Computed values

A copper monovacancy (V_{Cu}) in cuprite Cu2O (charge -1) was studied in r2SCAN, where its Bader charge of O (mean over 2 atoms 1.6 Å from the defect's centre) equals -1.04 e, its Bader charge of Cu (mean over 6 atoms 2.9 Å from the defect's centre) equals 0.53 e, its Bader charge of Cu (mean over 6 atoms 3.0 Å from the defect's centre) equals 0.57 e and its Bader charge of O (mean over 2 atoms 3.5 Å from the defect's centre) equals -1.10 e. A surface O atom (bonded to 2 Zn, and to Hf of the adsorbate; 0.6 Å above the adsorbate-free surface's top heavy atom) beside the adsorbed product of the step Hf(NEtMe)4 → Hf(NEtMe)3* + NEtMe* on bare wurtzite ZnO(10-10) surface (coverage 0.75 per nm²) was studied in r2SCAN on r2SCAN+rVV10 geometries (remark: the product may have lower forms), where its Bader charge of O (ground state) equals -1.25 e and its Bader charge of O (with the core hole, counting its charge) equals -0.78 e. A surface O atom (bonded to Si, and to Al of the adsorbate; 0.4 Å below the adsorbate-free surface's top heavy atom) beside reacted AlMe3 (split into C2H6Al (on O) and CH3 (on Si)) on CH3-functionalized a-SiO2 with 4.1 Si-CH3 sites per nm² (coverage 0.69 per nm²) was studied in r2SCAN on r2SCAN+rVV10 geometries (remark: one small patch, and a learned potential made the glass; other products may be lower), where its Bader charge of O (ground state) equals -1.63 e and its Bader charge of O (with the core hole, counting its charge) equals -0.91 e. A surface O atom (bonded to 4 Hf; 2.0 Å below the surface's top heavy atom; one of 4 alike) of bare monoclinic-phase HfO2 (001) substrate was studied in r2SCAN on r2SCAN+rVV10 geometries (remark: the surface is metastable, as it has a lower form), where its Bader charge of O (ground state) equals -1.35 e and its Bader charge of O (with the core hole, counting its charge) equals -0.82 e. A surface O atom (bonded to H and Ga, and to Mg of the adsorbate; accepting an H bond from O; 0.8 Å below the adsorbate-free surface's top heavy atom) beside the adsorbed product of the step O-Mg(C5H5)* + H2O → O-Mg(OH)* + CpH (earlier: MgCp2 binds at O-H and loses Cp as CpH) on a-InGaZnO4 (6.9 OH/nm²) (coverage 0.86 per nm²) was studied in r2SCAN on r2SCAN+rVV10 geometries (remark: one small patch, and a learned potential made the glass; the surface is metastable, as it has a lower form; the product may have lower forms), where its Bader charge of O (ground state) equals -1.32 e and its Bader charge of O (with the core hole, counting its charge) equals -0.86 e. Within r2SCAN, Be on Zr's site in monoclinic ZrO2 (space group P21/c) (charge -2, atom: O with 3 Zr at 2.06 to 2.15 Å, 2.4 Å from the defect) is found to have a Bader charge of O (ground state) of -1.32 e and a change in the Bader charge of O (from the perfect crystal) of 0.04 e. Within r2SCAN, O bound to a monovacancy in Mo (space group Im-3m, #229) (O next to 5 Mo) is found to have a Bader charge of O of -1.19 e and a Bader volume of O of 9.5 Å³. Within r2SCAN on r2SCAN+rVV10 geometries, an O atom (bonded to C; O-C 1.16 Å; one of 2 alike) of gaseous dicobalt octacarbonyl (Co2(CO)8) (isolated molecule) is found to have a Bader charge of O (ground state) of -1.14 e and a Bader charge of O (with the core hole, counting its charge) of -0.69 e. An O atom (bonded to N) of intact adsorbed N2O on (0001) face of ruthenium with 25% of its hcp hollows filled by oxygen in a 2×2 superstructure (coverage 0.99 per nm²) was studied in r2SCAN on r2SCAN+rVV10 geometries (remark: at best metastable, as a reacted form is lower), where its Bader charge of O (ground state) equals -0.29 e, its Bader charge of O (with the core hole, counting its charge) equals -0.30 e and its adsorbate's gain of Bader electrons with the core hole (which overstates the charge transfer) equals 0.75. A pair made of a hafnium substitutional on aluminum and interstitial hydrogen (Hf_{Al}–H_{i}) in corundum (Al2O3) (charge 0) was studied in r2SCAN, where its Bader charge of O (mean over 3 atoms 3.1 Å from the defect's centre) equals -1.68 e and its Bader charge of Al (one atom 3.7 Å from the defect's centre) equals 2.51 e. Within r2SCAN, an O atom (bonded to 2 Hf at 2.00 to 2.06 Å and 1 Pt at 2.07 Å; 2.0 Å into the monoclinic HfO2(010) from the electrode's outer plane) in a stack of monoclinic HfO2(010) between Pt(111) electrodes (remark: one small model of the interface) is found to have a Bader charge of O (ground state) of -1.20 e and a gain of electrons on the atom with a core hole (in the bands within about 1 eV of the Fermi level) of 0.00. F on O's site next to Mg on Hf's site in HfZrO4 (space group Pc) (polar orthorhombic phase, Hf and Zr in alternate (001) planes, charge -1, on the O site with 2 Hf at 2.04 to 2.13 Å and 1 Zr at 2.17 Å) was studied in r2SCAN, where its Bader charge of O (one atom 2.2 Å from the defect's centre) equals -1.34 e, its Bader charge of O (one atom 2.4 Å from the defect's centre) equals -1.34 e, its Bader charge of O (mean over 2 atoms 2.5 Å from the defect's centre) equals -1.34 e, its Bader charge of O (one atom 2.8 Å from the defect's centre) equals -1.37 e, its Bader charge of O (one atom 2.9 Å from the defect's centre) equals -1.32 e and its Bader charge of Zr (one atom 3.0 Å from the defect's centre) equals 2.67 e.